{"compound": "WMoSi4C6", "space_group": "P3m1", "method": "MACE-MPA-0 (machine-learned potential)", "single-crystal elastic constant C44 [GPa]": 93.68, "νH": 0.251, "isotropic aggregate VP [km s⁻¹]": 7.632, "S-wave velocity of the polycrystalline material [km s⁻¹]": 4.404, "Debye temperature ΘD from the average sound velocity [K]": 650.0}
{"compound": "BaRh2Ga3", "space_group": "P6/mmm", "method": "SevenNet-0 (machine-learned potential)", "single-crystal elastic constant C44 [GPa]": 33.91, "νH": 0.386, "isotropic aggregate VP [km s⁻¹]": 3.862, "S-wave velocity of the polycrystalline material [km s⁻¹]": 1.667, "Debye temperature ΘD from the average sound velocity [K]": 207.3}
{"compound": "Zr2TiAu", "space_group": "P42/mmc, no. 131", "method": "PET-MAD-S 1.6 (machine-learned potential)", "single-crystal elastic constant C44 [GPa]": 43.45, "νH": 0.297, "isotropic aggregate VP [km s⁻¹]": 4.523, "S-wave velocity of the polycrystalline material [km s⁻¹]": 2.429, "Debye temperature ΘD from the average sound velocity [K]": 299.7}
{"compound": "ordered RbCuSe0.5Te0.5", "space_group": "P-6m2, no. 187", "method": "DFT-PBEsol", "single-crystal elastic constant C44 [GPa]": 15.06, "νH": 0.256, "isotropic aggregate VP [km s⁻¹]": 3.524, "S-wave velocity of the polycrystalline material [km s⁻¹]": 2.017, "Debye temperature ΘD from the average sound velocity [K]": 220.2}
{"compound": "NaMg2InSe4", "space_group": "I-42m, no. 121", "method": "vdW-DF3-opt2", "single-crystal elastic constant C44 [GPa]": 17.48, "νH": 0.371, "isotropic aggregate VP [km s⁻¹]": 3.813, "S-wave velocity of the polycrystalline material [km s⁻¹]": 1.728, "Debye temperature ΘD from the average sound velocity [K]": 190.1}
{"compound": "Cs5CuAs2", "space_group": "R-3m, no. 166", "method": "PET-OMat-S (machine-learned potential)", "single-crystal elastic constant C44 [GPa]": 2.29, "Γ-point frequency of the computational cell's topmost phonon branch [1/cm]": 230.1, "νH": 0.353, "isotropic aggregate VP [km s⁻¹]": 2.084, "S-wave velocity of the polycrystalline material [km s⁻¹]": 0.992, "Debye temperature ΘD from the average sound velocity [K]": 96.66}
{"compound": "HgSnBi2", "space_group": "I-42d, no. 122", "method": "PET-OMat-S (machine-learned potential)", "single-crystal elastic constant C44 [GPa]": 15.19, "νH": 0.349, "isotropic aggregate VP [km s⁻¹]": 2.423, "S-wave velocity of the polycrystalline material [km s⁻¹]": 1.168, "Debye temperature ΘD from the average sound velocity [K]": 114.0}
{"compound": "ordered Zn0.5Hg0.5S0.25Se0.75", "space_group": "P3m1, no. 156", "method": "DFT-PBEsol", "single-crystal elastic constant C44 [GPa]": 17.18, "νH": 0.350, "isotropic aggregate VP [km s⁻¹]": 3.551, "S-wave velocity of the polycrystalline material [km s⁻¹]": 1.705, "Debye temperature ΘD from the average sound velocity [K]": 195.9}